First-principles data

Q: What does PET-OMAD-S (machine-learned potential) give for AgAlGeSe4 [I-4]?
A: The volume per atom is 24 Å³/atom.

Q: What does DFT (LDA) give for SnSi5Ge6 [C222]?
A: The orientationally averaged effective hole mass (harmonic average) is 0.129 m₀.

Task: estimate the DFT (r2SCAN) result for Ba2Mg6Si2Ge [Ima2, orthorhombic].
Answer: average DOS within approximately ±0.4 eV of the Fermi level 0.359 states/eV per atom and energy relative to the Amm2 ordering 0.026 meV atom⁻¹

Task: estimate the DFT-PBEsol result for VMnFeSn [F-43m, cubic].
Answer: average DOS within approximately ±0.2 eV of the Fermi level 0.261 states/eV per atom, average Fermi velocity 2.244 10⁵ m/s, Voigt–Reuss–Hill shear modulus 102.9 GPa, E_Hill 267.9 GPa, stiffness matrix element C11 366.7 GPa and stiffness matrix element C12 153.7 GPa

Q: What does r2SCAN+D3(BJ) give for C20H10N2 [P-1, triclinic] (under 1.5 GPa) (remark: without LO-TO splitting)?
A: The highest-frequency Γ mode without LO–TO splitting is 3238 1/cm.

Task: estimate the DFT (r2SCAN) result for Ni3HgAlGa [Pmmm] (+1% biaxial strain in the (001) plane).
Answer: volume per atom 13 Å³/atom

Task: estimate the PET-OMat-S (machine-learned potential) result for NiZnAs [F-43m, cubic].
Answer: volume per atom 15 Å³/atom

Task: estimate the DFT (LDA) result for FeNi4Zn2Sn [P4/mmm, tetragonal] (remark: not the ground state).
Answer: average DOS within approximately ±0.2 eV of the Fermi level 0.740 states/eV per atom, spin polarization around the Fermi energy -42.53 %, Voigt–Reuss–Hill shear modulus 39.22 GPa, E_Hill 110.0 GPa, stiffness matrix element C11 285.4 GPa and stiffness matrix element C12 91.27 GPa

Q: What does DFT (r2SCAN) give for Ti4C3 [R-3m, rhombohedral]?
A: The K0 is 184 GPa.

Task: estimate the hybrid DFT (HSE06) result for Mg2Y3Al [P-3m1, trigonal].
Answer: average DOS within approximately ±0.2 eV of the Fermi level 0.663 states/eV per atom

Task: estimate the DFT (LDA) result for In5Ga3As8 [C2/m] (on the lattice of In5Ga3Sb8).
Answer: computed bandgap energy 0.0 eV

Q: What does r2SCAN+D3(BJ) give for Pt3TeSSe4 [P3m1]?
A: The unit cell dimension a is 3.755 angstrom, the unit-cell parameter c is 15.56 angstrom, the theoretical density is 9.268 g/cm³ and the average nearest-neighbour interatomic distance is 2.519 angstrom.

Task: estimate the r2SCAN+D3(BJ) result for W2MoS6 [P-6m2].
Answer: computed smallest valence-to-conduction band gap at the same k-point 1.580 eV

Task: estimate the PET-OMat-S (machine-learned potential) result for Sc3IrZn2 [I4/mmm, tetragonal] (I4/mmm ordering, 67% unlike pairs).
Answer: volume per atom 18 Å³/atom

Task: estimate the PBEsol+SOC result for KCoBr3 [P63/mmc] (no spin).
Answer: average DOS within approximately ±0.2 eV of the Fermi level 1.144 states/eV per atom

Q: What does PET-MAD-S 1.6+D3(BJ) (machine-learned potential) give for Ba2SrPbS4 [P2/m] (on the lattice of Ba2SrCaS4)?
A: The Voigt–Reuss–Hill shear modulus is 31.54 GPa, the E_Hill is 79.97 GPa, the Poisson's ratio (Voigt–Reuss–Hill average) is 0.268, the vL (polycrystal) is 4.437 km s⁻¹, the transverse sound velocity vt of the polycrystalline aggregate is 2.498 km s⁻¹ and the Debye temperature from elastic constants is 270.4 K.